Computed values

| formula | case | theory | remark | quadrupole coupling C_Q of ¹¹⁵In [MHz] |
|---|---|---|---|---|
| amorphous InGaZnO4 of low density (5.53 g/cm³) | In atom (bonded to 5 O; 3.62 Å from the defect) at an O vacancy holding two H (charge 0; as two H on metals; the missing O was bonded to 2 In and 2 Zn; nearest metals In at 2.0 Å, Zn at 2.2 Å, In at 2.3 Å, Zn at 2.5 Å and Zn at 3.5 Å) | HSE06 on r²SCAN geometries | such values missed their lab check, which had only other elements; a learned potential made the glass; the sign means little, as η is near 1 | -225 |